DFT results

| Compound | Space group | Case | Method | Remark | Result |
|---|---|---|---|---|---|
| GaSnCsF6 | P1 | neutral gallium self-interstitial (Ga_i), 27-atom supercell | r²SCAN | - | total magnetic moment per cell 1 Bohr magnetons; largest single-site spin moment (m_max) 0.236 Bohr magnetons |
| Zn8LaMg4 | C2/m | cadmium at the magnesium position (CdMg), 1 out of 8 | r²SCAN | - | a-axis length 10.71 Å; unit-cell parameter b 9.336 Å; unit-cell parameter c 5.216 Å; average nearest-neighbor distance at the 14-coordinate dopant site 3.039 Å; relative change in volume per atom -0.053 % |
| MoNbN(101) surface | P4/nmm | 11.4 Å slab | MVS | - | density of states N(E) averaged over approximately EF ± 0.2 eV 0.458 states/eV per atom |
| In3AlFe6Si6 | P1 | - | SevenNet-0 (machine-learned potential) | - | ΔEf -0.27 eV per atom |
| Sc7As2Te2 | Imm2 | neutral tellurium vacancy (VTe) (8-fold site), vs. pure elements, 33 atoms/cell | r²SCAN | - | formation energy 3.97 eV |
| B2NP | Pmc21 | (110) surface, 5.0 Å film | r²SCAN | - | theoretical energy band gap 2.46 eV |
| Zn3Au2Nb(101) surface | P4/mmm | 8.3 Å slab | WC | doubtful | density of states N(E) averaged over approximately EF ± 0.2 eV 0.515 states/eV per atom |
| AlRuZr | P31m | cadmium at the aluminum position (CdAl), 1 out of 9 | optB88-vdW | doubtful: it includes the strain energy of another functional's geometry | energy of substitution 1.46 eV |
| MoPt2Si3 | Pmc21 | Co substituting for Pt (10-fold site), 1 in 8 | r²SCAN | - | density of states N(E) averaged over approximately EF ± 0.4 eV 0.197 states/eV per atom |
| ordered SnS0.75Se1.25 | P3m1 | phosphorus at the selenium position (PSe) (site 2 of 5), 1 out of 15 | HSE06+D3(BJ) | doubtful | theoretical largest spacing between adjacent energy levels near the Fermi level 0.558 eV |
| Nb3Ti7 | - | (100) slab, slab thickness of about 13 Å, indexed in the ordered cell, Ti atoms nearest the surface replaced with Zr | PBEsol | - | WF 3.59 eV |
| BiNaK2 | P63/mmc | neutral potassium vacancy (VK), vs. pure elements, 32 atoms/cell | r²SCAN | - | formation energy 1.35 eV |
| HfZrO4 | P4/nbm | - | r²SCAN | doubtful: the cell and its end members may not have kept one structure | ΔH_mix relative to ZrO2 (P4/nbm) and HfO2 (P4/nbm) 2.635 meV atom⁻¹ |
| Co12Mo2WNb | Imm2 | neutral cobalt vacancy (VCo) (site 2 of 6), 32-atom supercell | r2SCAN+rVV10 | doubtful | density of states N(E) averaged over approximately EF ± 0.4 eV 0.688 states/eV per atom; DOS spin polarization near EF -6.67 %; total magnetic moment per cell 11.46 Bohr magnetons; largest single-site spin moment (m_max) 1.238 Bohr magnetons |
| CuSrLiF6 | P312 | neutral fluorine vacancy (VF), 27-atom supercell | r²SCAN | doubtful | theoretical largest spacing between adjacent energy levels near the Fermi level 2.884 eV |
| In4AlAsSb4 | P1 | Mg substituting for In (site 2 of 4), 1 in 12 | r2SCAN+D4 | - | theoretical largest spacing between adjacent energy levels near the Fermi level 0.329 eV; theoretical energy gap between occupied and unoccupied states 0.000 eV |
| TaPt4 | C2/m | neutral N interstitial, 30-atom cell, Pt-rich | PBEsol | doubtful: it relaxed to a cell whose proportions differ from the given one's by over 8% | formation energy 0.83 eV |
| Pd15CaTa16 | I4mm | - | HSE06 | - | density of states N(E) averaged over approximately EF ± 0.4 eV 0.535 states/eV per atom |
| Ru2Ir2CuAl3 | R-3m | (11-20) surface, 6.3 Å film | HSE06 | doubtful: it includes the strain energy of another functional's geometry | surface energy per unit area 2.47 J m⁻² |
| NiAs-type AlAs | - | silicon at the aluminum position (SiAl), 1 out of 18 | MACE-MPA-0 (machine-learned potential) | - | energy of substitution 0.93 eV |
| RuZr2Ge2 | P4/mbm | neutral hydrogen interstitial (H_i), 30-atom supercell | r²SCAN | - | greatest distance moved by any host atom 0.097 Å |
| In4Se3S | - | As substituting for Se (site 3 of 3) in a sheet, 1 in 12 | r2SCAN+D3(BJ) | doubtful | EA 5.53 eV |
| ZnCuO2 | P4/mmm | - | PBEsol | - | calculated density 7.076 g/cm^3; mean distance to the closest neighbouring atom 2.108 Å; average bond length from Zn to its 6 closest atoms 2.114 Å; average bond length from Cu to its 6 closest atoms 2.114 Å |
| Pt2Hf | - | (101) slab, film thickness ca. 13 Å, Miller indices {301} referred to the underlying tetragonal lattice | PBEsol | - | density of states N(E) averaged over approximately EF ± 0.2 eV 0.462 states/eV per atom |